crystal; symmetry; experiment; functional; birefringence; refractive index n
thallium chloride (TlCl); Cmcm, orthorhombic; TlCl (Pm-3m): refractive index 2.193 (single crystal); r2SCAN, of the electrons alone, at long wavelengths; 0.145; 2.182
lead pyrotantalate (Pb2Ta2O7); Cmc21, orthorhombic; -; HSE06, of the electrons alone, at long wavelengths; 0.027; 2.226
Ac2AsO4(N3); P-1, triclinic; -; r2SCAN, of the electrons alone, at long wavelengths; 0.160; 1.813
BaB2P4; C2, monoclinic; -; r2SCAN, of the electrons alone, at long wavelengths; 0.314; 2.770
Ba2Mg2SeS3; Cm; -; r2SCAN, of the electrons alone, at long wavelengths; 0.028; 2.136
ScTeCl; Pmmn, orthorhombic; -; r2SCAN, of the electrons alone; 1.033; 2.624
ScMoO4; C2/m; -; r2SCAN, of the electrons alone, at long wavelengths; 0.654; 2.548
cubic antiperovskite Sr3BiN; -; -; r2SCAN, of the electrons alone, at long wavelengths; 0.000; 3.043
RbKLuF5; C2/m, monoclinic; -; r2SCAN, of the electrons alone, at long wavelengths; 0.015; 1.449
K2(ClF4)(HF2); C2/m, monoclinic; -; HSE06, of the electrons alone, at long wavelengths; 0.145; 1.421
NaInTe2; R-3m, rhombohedral; -; r2SCAN, of the electrons alone, at long wavelengths; 0.578; 2.958
K2MoO2S2; C2/c; -; r2SCAN, of the electrons alone, at long wavelengths; 0.333; 1.871